Simulation summary

Task: estimate the r²SCAN result for rhombohedral F₂OTi (R3̄, rhombohedral).
Answer: density 2.41 g/cc and cohesion energy 5.83 eV atom⁻¹
In experiments on F2OTi (cubic, Pm-3m), the density is 3.09 g/cm³ (X-ray diffraction).

Q: What does GGA-PBE give for MnCrTe2 (P-3m1)?
A: The density is 6.63 g/cc, the decomposition energy (negative if stable) is 116 meV per atom, the cohesion energy is 3.26 eV atom⁻¹ and the total DOS at the Fermi energy is 0.79 per eV per atom.

Q: What does r²SCAN+D4 give for triclinic F₆IOV (P1̄, triclinic)?
A: The density is 3.48 g/cc and the decomposition energy (negative if stable) is 42 meV per atom.

Task: estimate the r²SCAN result for SrAuGe3 (I4mm).
Answer: density 7.69 g/cc, cohesion energy 3.78 eV atom⁻¹ and total DOS at the Fermi energy 0.25 per eV per atom

Q: What does r²SCAN give for SrRh2Ge2 (I4/mmm)?
A: The density is 7.64 g/cc, the cohesion energy is 4.94 eV atom⁻¹ and the total DOS at the Fermi energy is 0.27 per eV per atom.

Q: What does r²SCAN+D4 give for half-Heusler BiPtSc?
A: The density is 11.03 g/cc, the decomposition energy (negative if stable) is -162 meV per atom and the total DOS at the Fermi energy is 0.01 per eV per atom.

Task: estimate the r²SCAN result for monoclinic HO₈V₄ (Pm, monoclinic).
Answer: density 4.59 g/cc and cohesion energy 5.83 eV atom⁻¹

Q: What does r²SCAN give for orthorhombic Ni₃Rb₂Se₄ (Fddd, orthorhombic)?
A: The density is 4.90 g/cc, the decomposition energy (negative if stable) is -53 meV per atom and the cohesion energy is 3.60 eV atom⁻¹.

Task: estimate the r²SCAN+rVV10 result for monoclinic Cs₄FeI₂S₂ (C2/m, monoclinic).
Answer: density 3.96 g/cc, decomposition energy (negative if stable) 86 meV per atom and cohesion energy 3.25 eV atom⁻¹

Task: estimate the r²SCAN result for cubic CoFe₂Rh (Fm3̄m, cubic).
Answer: density 9.06 g/cc, cohesion energy 5.07 eV atom⁻¹ and total DOS at the Fermi energy 0.628 per eV per atom

Q: What does GGA-PBE give for triclinic F₇La₂Rb (P1̄, triclinic)?
A: The density is 3.96 g/cc and the cohesion energy is 5.55 eV atom⁻¹.

Q: What does r²SCAN give for SiHS (I41)?
A: The density is 1.50 g/cc, the decomposition energy (negative if stable) is 41 meV per atom and the cohesion energy is 3.67 eV atom⁻¹.